Computed values

We ran optB86b-vdW on r²SCAN geometries on Mg dissolved in Ru₂Al₃ (space group I4/mmm, tetragonal) (Δμ_i ≤ 0 and vacancy E_f ≥ 0 as the only bounds on the rich limits, no limits from other compounds) (remark: the same calculation in r2SCAN missed its lab check; this route is in doubt) and found that its equilibrium activation energy of diffusion by Ru vacancies, from its most stable site (Ru-rich) is 6.84 eV, its equilibrium activation energy of diffusion by Al vacancies, from its most stable site (Ru-rich) is 2.73 eV, its equilibrium activation energy of diffusion by Ru vacancies, from its most stable site (Al-rich) is 3.42 eV and its equilibrium activation energy of diffusion by Al vacancies, from its most stable site (Al-rich) is 4.88 eV. We ran r2SCAN on Zn dissolved in ruthenium monosilicide (space group Pm3̄m, cubic) (Δμ_i ≤ 0 and vacancy E_f ≥ 0 as the only bounds on the rich limits, no limits from other compounds) (remark: this method missed its lab check; this route is in doubt) and found that its equilibrium activation energy of diffusion by Ru vacancies, from its most stable site (Ru-rich) is 7.17 eV and its equilibrium activation energy of diffusion by Ru vacancies, from its most stable site (Si-rich) is 6.36 eV.